DFT-PBEsol gives ordered Si0.625Ge0.375 in P-43m a ΔE_f of 0.0 eV/atom.

DFT-PBE gives Sc5InN6 in C2/m a ΔE_f of -1.5 eV/atom.

DFT (LDA) gives Hf2ZrSnO8 in I-42m (remark: doubtful: it includes the strain energy of another functional's geometry) a ΔE_f of -3.4 eV/atom.

DFT-PBEsol predicts that MgZn2S3 in Cc (remark: doubtful: it includes the strain energy of another functional's geometry) has a ΔE_f of -1.0 eV/atom.

DFT-PBE gives ordered SnSe0.5Te0.5 in R-3m (remark: doubtful: it includes the strain energy of another functional's geometry) a ΔE_f of -0.3 eV/atom.

MACE-MPA-0 (machine-learned potential) predicts that PbSnO2 in Pmm2 (remark: doubtful: it includes the strain energy of another functional's geometry) has a ΔE_f of -1.3 eV/atom.

DFT-PBE gives In4GaAlP6 in Pm a ΔE_f of -0.3 eV/atom.

revPBE gives GaAlPSb in R3m (remark: doubtful: it includes the strain energy of another functional's geometry) a ΔE_f of -0.3 eV/atom.

DFT-PBEsol predicts that thortveitite-type indium pyrosilicate has a ΔE_f of -2.3 eV/atom.

PET-OMAD-S (machine-learned potential) gives Na2HgSI in P4/mmm a ΔE_f of -0.8 eV/atom.

PET-MAD-S 1.6 (machine-learned potential) predicts that a sheet of Sn2GeSe6 has a ΔE_f of -0.3 eV/atom.

DFT-r2SCAN gives Zn3CdTe3Se in R3m a ΔE_f of -0.6 eV/atom.

MACE-MPA-0 (machine-learned potential) gives ReMo3Sb2S4 in Pm a ΔE_f of -0.5 eV/atom.

DFT-PBE predicts that W2MoGeSi5 in Cm (remark: doubtful: it includes the strain energy of another functional's geometry) has a ΔE_f of -0.3 eV/atom.

DFT-PBEsol predicts that G-phase Ti6Ni16Ge7 has a ΔE_f of -0.6 eV/atom.

DFT-r2SCAN gives AlInO3 in R3c (remark: doubtful: it includes the strain energy of another functional's geometry) a ΔE_f of -2.6 eV/atom.

PET-MAD-S 1.6 (machine-learned potential) predicts that ordered YSc0.5Al0.5Ga2N4 in C2/m has a ΔE_f of -0.9 eV/atom.

MACE-MPA-0 (machine-learned potential) predicts that GaAlSe3 in R32 has a ΔE_f of -0.6 eV/atom.

PBE+D3(BJ) predicts that a 2D form of ordered PtSe0.75S0.75Te0.5 has a ΔE_f of -0.3 eV/atom.

DFT (LDA) predicts that BeHg3Zn2S6 in Cm (remark: doubtful: it includes the strain energy of another functional's geometry) has a ΔE_f of -0.5 eV/atom.

DFT-PBEsol predicts that KInTe2 in I4/mcm has a ΔE_f of -0.7 eV/atom.

DFT-r2SCAN gives InGaSe2 in R3m (remark: doubtful: it includes the strain energy of another functional's geometry) a ΔE_f of -0.7 eV/atom.

SevenNet-0 (machine-learned potential) gives CdSn5O6 in Pm (remark: doubtful: it includes the strain energy of another functional's geometry) a ΔE_f of -1.2 eV/atom.

DFT (LDA) gives a 2D form of ordered SnPtS3.5Se0.5 in Cm (thickness 1 layer) (remark: doubtful: it includes the strain energy of another functional's geometry) a ΔE_f of -0.5 eV/atom.

DFT-r2SCAN predicts that Ti4Ni4SnGeSi2 in Pm (remark: doubtful: it includes the strain energy of another functional's geometry) has a ΔE_f of -0.7 eV/atom.

PET-OMAD-S (machine-learned potential) predicts that Al4As3P in Pm has a ΔE_f of -0.2 eV/atom.

DFT-PBE predicts that ordered Na0.5Li0.5TaO3 in R3 (remark: doubtful: it includes the strain energy of another functional's geometry) has a ΔE_f of -2.7 eV/atom.

PBEsol+D3 gives a sheet of CuSnO2 in P4mm (1 layer) (remark: doubtful: it includes the strain energy of another functional's geometry) a ΔE_f of -0.7 eV/atom.

DFT-PBEsol gives ordered W0.5Mo0.5O2 in Cmmm a ΔE_f of -2.0 eV/atom.

DFT-PBE gives ordered In0.4Ga0.4Al0.2Sb0.4As0.6 in Cm a ΔE_f of -0.2 eV/atom.

MACE-MPA-0 (machine-learned potential) predicts that RhNi4 in Immm has a ΔE_f of 0.0 eV/atom.

MACE-MPA-0 (machine-learned potential) gives ordered SrHf0.5Zr0.25Ti0.25O3 in P4/m a ΔE_f of -3.4 eV/atom.